Simulation summary

monoclinic zirconia [P21/c], O monovacancy next to an Al-on-Zr substitution, charge 0, spin 1/2, on the O site with 3 Zr at a mean 2.09 Å, about C1 symmetry, nucleus: Zr with 6 O at 2.04 to 2.29 Å, 3.45 Å from the atom with the most spin
functional: DD-PBE0 on HSE06 geometries
remark: hardly checked against measurements for such a metal; the orbital term is left out, and may be large; the isotropic part lacks core polarization
axial ⁹¹Zr hyperfine coupling b (A∥ = a + 2b): -11.2 MHz

HZO [Pc], Sb-on-Hf substitution, polar orthorhombic phase, Hf and Zr in alternate (001) planes, charge 0, spin 1/2, about C1 symmetry, nucleus: Zr with 7 O at 2.05 to 2.31 Å, 3.6 Å from the atom with the most spin
functional: PBEsol on HSE06 geometries
remark: this charge is never the stable one; the isotropic part lacks core polarization
axial ⁹¹Zr hyperfine coupling b (A∥ = a + 2b): -0.34 MHz